Computed values

| Formula | Space group | Case | Method | Result | expt. |
|---|---|---|---|---|---|
| V3Nb | #123 | - | GGA-PBEsol | density 7.208 g/cm³; mean distance to the nearest neighbour 2.639 Å; lattice constant a 4.300 Å; lattice constant c 3.061 Å; mean distance from the Nb site to its 8 nearest neighbours 2.639 Å | - |
| HfTiCN | #187 | - | r2SCAN meta-GGA | density 9.529 g/cm³; mean distance to the nearest neighbour 2.196 Å; lattice constant a 3.095 Å; lattice constant c 10.60 Å; mean distance from the Ti site to its 6 nearest neighbours 2.184 Å | - |
| VWNbRu | F-43m | - | r2SCAN meta-GGA | density 11.80 g/cm³; mean distance to the nearest neighbour 2.696 Å; lattice constant a 6.227 Å; mean distance from the Nb site to its 8 nearest neighbours 2.696 Å | - |
| NbCu | P4/mmm | - | r2SCAN meta-GGA | density 8.791 g/cm³; mean distance to the nearest neighbour 2.744 Å; lattice constant a 2.744 Å; lattice constant c 3.925 Å; mean distance from the Cu site to its 12 nearest neighbours 2.754 Å | - |
| LiZnSbO4 | I-4 | - | r2SCAN meta-GGA | density 4.436 g/cm³; mean distance to the nearest neighbour 1.913 Å; lattice constant a 4.606 Å; lattice constant c 9.106 Å; mean distance from the Sb site to its 4 nearest neighbours 1.891 Å | - |
| MgSn3S2Se2 | R-3m | - | r2SCAN meta-GGA | density 5.146 g/cm³; mean distance to the nearest neighbour 2.869 Å; lattice constant a 4.074 Å; lattice constant c 40.57 Å; mean distance from the Sn site to its 6 nearest neighbours 2.960 Å | - |
| LaInTe2 | #160 | - | r2SCAN meta-GGA | density 5.532 g/cm³; mean distance to the nearest neighbour 3.282 Å; mean distance from La to its 6 nearest neighbours 3.244 Å | - |
| PbSe | R3m | - | r2SCAN meta-GGA | density 6.907 g/cm³; mean distance to the nearest neighbour 2.871 Å; lattice constant a 5.187 Å; lattice constant c 53.15 Å; mean distance from the Pb site to its 4 nearest neighbours 2.967 Å | PbSe (Fm-3m): density 8.1 g/cm³ (300 K) |
| Fe2GaB2 | #65 | - | r2SCAN meta-GGA | density 7.378 g/cm³; mean distance to the nearest neighbour 2.000 Å; lattice constant a 2.913 Å; lattice constant b 10.88 Å; lattice constant c 2.883 Å; mean distance from the Ga site to its 2 nearest neighbours 2.252 Å | - |
| Cd2NF | I41/amd | - | r2SCAN meta-GGA | density 7.340 g/cm³; mean distance to the nearest neighbour 2.339 Å; lattice constant a 4.618 Å; lattice constant c 10.94 Å; mean distance from the Cd site to its 5 nearest neighbours 2.344 Å | - |
| Sc2C | Fd-3m | - | r2SCAN meta-GGA | density 3.193 g/cm³; mean distance to the nearest neighbour 2.288 Å; lattice constant a 9.466 Å; mean distance from the Sc site to its 3 nearest neighbours 2.288 Å | - |
| BaSrGa4 | #191 | - | r2SCAN meta-GGA | density 5.121 g/cm³; mean distance to the nearest neighbour 2.854 Å; lattice constant a 4.348 Å; lattice constant c 9.977 Å; mean distance from the Ga site to its 3 nearest neighbours 2.511 Å | - |
| L12 Fe3Pt | #221 | (110) in-plane biaxial strain of -1.2% | r2SCAN meta-GGA | density 11.44 g/cm³; mean distance to the nearest neighbour 2.616 Å; shortest distance from Pt to its first shell of neighbours 2.616 Å; longest distance from Pt to its first shell of neighbours 2.718 Å; strain normal to the (110) plane 2.662 % | - |
| TiCuAl6 | #225 | - | r2SCAN meta-GGA | density 3.753 g/cm³; mean distance to the nearest neighbour 2.775 Å; lattice constant a 7.850 Å; mean distance from the Ti site to its 12 nearest neighbours 2.775 Å | - |
| YCuZn5 | #123 | - | r2SCAN meta-GGA | density 6.615 g/cm³; mean distance to the nearest neighbour 2.618 Å; lattice constant a 4.251 Å; lattice constant c 6.660 Å; mean distance from the Zn site to its first shell of neighbours 2.875 Å | - |
| Sr4Ir4AlSnSi2 | #107 | - | r2SCAN meta-GGA | density 7.646 g/cm³; mean distance to the nearest neighbour 2.698 Å; lattice constant a 6.053 Å; lattice constant c 15.67 Å; mean distance from Al to its 4 nearest neighbours 2.491 Å; mean distance from Sn to its 4 nearest neighbours 2.674 Å | - |